The etch step (*Ge)2(*GeBr)GeBr + Br2(g) → (*Ge)(*GeBr)GeBr2 + *GeBr (Br2 breaking the Ge-Ge back bond) on germanium (100) surface in the 2×1 reconstruction with one bromine atom at each end of every dimer (1.28 nm² surface cell) was studied in RPBE//r²SCAN+rVV10 (remark: not checked against measurements), where its adsorption energy before reaction (negative if bound) equals 0.13 eV and its reaction energy (from the separated reactants to the product) equals 1.04 eV.

The reaction O-SbI2* + H2O → O-SbI(OH)* + HI (co-reactant's ligand exchange; following O-H* + SbI3 → O-SbI2* + HI; the grafted Sb is bonded to one O of the surface) on α-cristobalite SiO2(101) with 4.9 Q3 silanols (single Si-OH) per nm² (1.63 nm² surface cell) was studied in ωB97M-V//r²SCAN+rVV10 with a CCSD(T) cluster correction (remark: not checked against measurements), where its adsorption energy before reaction (negative if bound) equals -0.67 eV, its reaction energy (from the separated reactants to the separated products) equals 0.61 eV, its reaction energy (from the separated reactants to the adsorbed products, before desorption) equals 0.37 eV and its desorption energy of the gaseous product equals 0.24 eV.

Within RPBE//r²SCAN+rVV10, the etch step (*N)SiF3 + Cl2(g) → *NCl + SiClF3(g) (Cl2 breaking the last Si-N back bond; once the site has reacted with 2 HF; the site also has a dative bond) on β-Si3N4(0001) surface with 6.0 NH2 groups and 6.0 NH groups per nm² (1.50 nm² surface cell) (remark: not checked against measurements; the reference surface relaxed to a lower form) is found to have an adsorption energy before reaction (negative if bound) of 0.04 eV.